Simulation summary

cesium strontium niobium oxide CsSr2Nb3O10 in P4/mmm, No. 123, Mo replacing Nb (Mo_Nb) (6-fold site), site fraction 1/6
functional: DFT (r2SCAN)
a-axis length: 3.933 Å
unit cell dimension c: 15.39 Å
⟨dNN⟩ (dopant site, 6-fold coordination): 1.926 Å
per-atom volume change ΔV/V0: -0.676 %